BeTe(110) covered by Ta2B(001), lattice match 2 was studied in r2SCAN+rVV10 (remark: this method failed a lab check: work of separation), where its work of interfacial separation equals 2.06 J/m². Fm-3m BaO(100) on P4mm BaTiO3(100) was studied in r2SCAN+rVV10 with HSE06 band edges, where its valence band offset of the film with respect to the substrate equals 0.102 eV and its conduction band offset of the film with respect to the substrate equals 0.0441 eV. Within r2SCAN, corundum-type Ti2O3 in R-3c is found to have a net magnetic moment μ of 0.0 Bohr magnetons per atom. Within r2SCAN+rVV10, SrBi2Ta2O9(100) covered by NaCl(100) is found to have a shortest interfacial contact distance of 2.28 Å and an interface dipole potential step ΔV of -1.37 eV.